First-principles data

C$_6$F$_8$O$_4$ (P$\bar{1}$) by MN12-SX → calculated direct gap E$_g$,dir 4.607 eV
CIN (P4/nmm), at the lattice parameters of CBrN by OFR2 → m$_h$* (harmonic average over directions) 1.569 m₀